Simulation summary

Formula; Symmetry; System; Method; Remark; Result; observed
tetragonal TaHfSi2P2; #99; -; PBEsol; -; "mean density of states in a window of roughly ±0.2 eV centred on EF 0.206 states/eV per atom; isotropic shear modulus μ (Hill approximation) 90.73 GPa; E_Hill 230.2 GPa; elastic stiffness coefficient c11 298.3 GPa; elastic stiffness coefficient c12 94.03 GPa; elastic stiffness coefficient c13 85.18 GPa"; -
rhombohedral ordered AlP0.5As0.5; #166; +2.4% biaxial strain in the (0001) plane; LDA; -; "mean density of states in a window of roughly ±0.2 eV centred on EF 0.339 states/eV per atom; energy relative to the unstrained structure 8.697 meV atom⁻¹; average in-plane normal stress (+ tensile, − compressive) 3.446 GPa"; -
VN2S6; R3; +2.25% biaxial strain in the (0001) plane; r²SCAN+D3(BJ); -; "mean density of states in a window of roughly ±0.2 eV centred on EF 0.370 states/eV per atom; energy relative to the unstrained structure 8.247 meV atom⁻¹; average in-plane normal stress (+ tensile, − compressive) 3.351 GPa"; -
face-centered cubic gold; -; -; r2SCAN; -; "mean density of states in a window of roughly ±0.2 eV centred on EF 0.270 states/eV per atom; average vF 14.27 10⁵ m/s; isotropically averaged Drude plasma energy 9.124 eV; product of resistivity and electron mean free path, averaged over directions 8.543 10⁻¹⁶ Ω m²"; plasma energy 8.89 eV (Drude fit to optical data)
tetragonal Cr2Pt3; #139; -; PBEsol; -; "mean density of states in a window of roughly ±0.2 eV centred on EF 0.995 states/eV per atom; spin polarization ratio near the Fermi energy 6.12 %; largest atomic spin magnetic moment 0.317 Bohr magnetons"; -
Mg4IrAuIn2; P-6m2; -; HSE12s; -; mean density of states in a window of roughly ±0.2 eV centred on EF 0.306 states/eV per atom; -
tetragonal tantalum monoxide; #129; -1.2% uniaxial strain along [001]; LDA; -; "mean density of states in a window of roughly ±0.2 eV centred on EF 0.580 states/eV per atom; average vF 4.459 10⁵ m/s; energy relative to the unstrained structure 1.629 meV atom⁻¹; uniaxial stress σ (positive in tension) -4.061 GPa"; -
MnP-type NiSi; Pnma; +1% biaxial strain in the (100) plane; HSE06; doubtful; mean density of states in a window of roughly ±0.2 eV centred on EF 0.204 states/eV per atom; -
hexagonal HfTi2; #189; -; r2SCAN; -; mean density of states in a window of roughly ±0.2 eV centred on EF 0.821 states/eV per atom; -
Y6Al2C; Fm-3m; -; revTPSS; doubtful: the average over energy may be far from the value at the Fermi level itself, and can even change the other way; mean density of states in a window of roughly ±0.2 eV centred on EF 0.674 states/eV per atom; -
hexagonal Sc2Sn; #194; on the lattice of Ti2Sn; MS0; -; mean density of states in a window of roughly ±0.2 eV centred on EF 1.176 states/eV per atom; -
tetragonal BaCa4Mg; #123; -; LDA; -; mean density of states in a window of roughly ±0.2 eV centred on EF 1.423 states/eV per atom; -
TiAu4; I4/m; -; AM05; -; mean density of states in a window of roughly ±0.2 eV centred on EF 0.693 states/eV per atom; -
NbZr2TiN2; Amm2; -; LDA; -; mean density of states in a window of roughly ±0.2 eV centred on EF 0.480 states/eV per atom; -
cubic antiperovskite Ba3SnN; -; -; LDA; -; mean density of states in a window of roughly ±0.2 eV centred on EF 1.394 states/eV per atom; -
monoclinic As2Te5; #12; -; mBEEF; -; mean density of states in a window of roughly ±0.2 eV centred on EF 0.077 states/eV per atom; -
MnPt5Fe2; I4/mmm; -; BEEF-vdW; not the ground state; "mean density of states in a window of roughly ±0.2 eV centred on EF 0.829 states/eV per atom; spin polarization ratio near the Fermi energy -33.29 %; largest atomic spin magnetic moment 3.813 Bohr magnetons"; -
orthorhombic MoHfTaC3; #44; -; r²SCAN+SOC; -; mean density of states in a window of roughly ±0.2 eV centred on EF 0.375 states/eV per atom; -
Ta3Sn; Pm-3n; -2.4% biaxial strain in the (001) plane; r²SCAN+SOC; -; "mean density of states in a window of roughly ±0.2 eV centred on EF 0.966 states/eV per atom; energy relative to the unstrained structure 22.82 meV atom⁻¹; average in-plane normal stress (+ tensile, − compressive) -9.191 GPa"; -
V3Ni; Pm-3n; -; PBEsol; -; "mean density of states in a window of roughly ±0.2 eV centred on EF 1.479 states/eV per atom; isotropic shear modulus μ (Hill approximation) 103.7 GPa; E_Hill 268.7 GPa; elastic stiffness coefficient c11 406.2 GPa; elastic stiffness coefficient c12 125.0 GPa; elastic stiffness coefficient c44 84.46 GPa"; -
tetragonal Ba2SrNa; #99; -; optB88-vdW; -; "mean density of states in a window of roughly ±0.2 eV centred on EF 1.367 states/eV per atom; average vF 2.140 10⁵ m/s"; -
tetragonal HfZr2Ru3; #123; -3% uniaxial strain along [001]; r2SCAN; -; "mean density of states in a window of roughly ±0.2 eV centred on EF 0.262 states/eV per atom; energy relative to the unstrained structure 17.33 meV atom⁻¹; uniaxial stress σ (positive in tension) -10.71 GPa"; -
orthorhombic Nb2TiMo; #35; on the lattice of Nb2WMo; HISS; -; "mean density of states in a window of roughly ±0.2 eV centred on EF 0.956 states/eV per atom; average vF 3.792 10⁵ m/s"; -
trigonal Ga3AlN3P; #156; -; LAK; -; mean density of states in a window of roughly ±0.2 eV centred on EF 0.041 states/eV per atom; -